First-principles data

- rhombohedral AuSnS2 (No. 166): r2SCAN+rVV10 imaginary part of the interband dielectric function at 0.5 eV 0.00, imaginary part of the interband dielectric function at 0.75 eV 0.00, imaginary part of the interband dielectric function at 1 eV 0.00, imaginary part of the interband dielectric function at 1.25 eV 0.00, imaginary part of the interband dielectric function at 1.5 eV 0.02, imaginary part of the interband dielectric function at 2 eV 5.5
- tetragonal Zr2FeRh (No. 123): r²SCAN imaginary part of the interband dielectric function at 3 eV 16, imaginary part of the interband dielectric function at 5 eV 13